hexagonal ZrRh3Ge2 in P63/mmc, (10-10) facet, 3.7 Å film by r²SCAN → DOS within ~0.2 eV of EF 0.706 states/eV per atom
tetragonal SrLa2 in I4/mmm by WC → DOS within ~0.2 eV of EF 1.286 states/eV per atom, mean Fermi velocity ⟨vF⟩ 2.736 10⁵ m/s
rhombohedral Mo3Co3Al2 in R32, (10-10) facet, 4.0 Å film by HSE → DOS within ~0.2 eV of EF 0.603 states/eV per atom
hexagonal MgCu6Zn6 in P6/mmm, (10-11) facet, 11.4 Å film by BEEF-vdW (remark: doubtful) → DOS within ~0.2 eV of EF 0.335 states/eV per atom
monoclinic CoNi4Al5 in C2/m, (100) facet, 11.7 Å film by r²SCAN → DOS within ~0.2 eV of EF 0.504 states/eV per atom
tetragonal Fe2PtPdNi2 in P4/mmm, (101) facet, 5.1 Å film by GGA-PBEsol → DOS within ~0.2 eV of EF 1.176 states/eV per atom, spin polarisation in the vicinity of the Fermi level -59.22 %, highest spin moment of any atom 2.936 Bohr magnetons
tetragonal Ca2Au2Zn in P4/mbm, (100) facet, 7.3 Å film by MS0 (remark: doubtful) → DOS within ~0.2 eV of EF 0.616 states/eV per atom
Mo3Cr4 in I4/mmm by GGA-PBEsol → DOS within ~0.2 eV of EF 0.755 states/eV per atom, Hill shear modulus 110.9 GPa, Hill Young's modulus EH 293.0 GPa, elastic tensor component C11 475.9 GPa, elastic tensor component C12 152.4 GPa, elastic tensor component C13 181.3 GPa
trigonal RhGe4 in P3121, (10-10) facet, 3.6 Å film by r2SCAN+rVV10 → DOS within ~0.2 eV of EF 0.394 states/eV per atom
monoclinic Cu2ZrTe3 in C2/m, (001) facet, 21.4 Å film by r2SCAN+D3(BJ) → DOS within ~0.2 eV of EF 0.065 states/eV per atom
monoclinic Ba3Ag4Sn2 in C2/m, (001) facet, 9.3 Å film by GGA-PBEsol → DOS within ~0.2 eV of EF 0.713 states/eV per atom
orthorhombic ScTe3 in Cmcm, 2D form, 1 layer by N12-SX → DOS within ~0.2 eV of EF 0.172 states/eV per atom
orthorhombic Au2ZnAl2 in Pmmn, (010) facet, 4.3 Å film by HISS+SOC → DOS within ~0.2 eV of EF 0.300 states/eV per atom
monoclinic FePt in C2/m, (100) facet, 17.3 Å film by LDA → DOS within ~0.2 eV of EF 0.956 states/eV per atom, spin polarisation in the vicinity of the Fermi level -33.13 %, highest spin moment of any atom 2.880 Bohr magnetons
orthorhombic Nb2WTiO8 in Cmmm, (100) facet, 10.2 Å film by HSE → DOS within ~0.2 eV of EF 0.237 states/eV per atom
orthorhombic Fe3B4 in Immm, (010) facet, 5.9 Å film by HSE → DOS within ~0.2 eV of EF 0.196 states/eV per atom, spin polarisation in the vicinity of the Fermi level -13.08 %, highest spin moment of any atom 2.438 Bohr magnetons